Calculated properties

* triclinic AgCuGa$_{2}$Te$_{3}$Se [#1], P1-ordered, unlike-pair fraction 50%: PET-MAD-S 1.6+D3(BJ) (machine-learned potential) total energy with respect to the P1 configuration with 67% unlike-atom pairs 42.09 meV/atom